Calculated properties

Formula, System, Theory, Remark, "Electron v_d at 100 kV/cm, 600 K [10⁷ cm/s]", Average energy per electron at 600 K in an electric field of 100 kV/cm [eV], Average electron transit velocity for the first 50 nm traveled in a 100 kV/cm field at 600 K [10⁷ cm/s], Electron drift mobility in the field direction from Monte Carlo simulation at 600 K [cm² V⁻¹ s⁻¹]
monoclinic ZrO₂, "bands: hse06, direction: fastest, kelvin: 600, field: 100, length: 50, alpha: 0.07", "ensemble Monte Carlo (on r²SCAN's valleys corrected by HSE06, with an input set by hand)", with an input chosen by hand, 0.08, 0.079, 0.08, 8